Simulation summary

Task: estimate the rSCAN result for NbWS2Se2 in Pm.
Answer: theoretical VBM–CBM gap 0.0 eV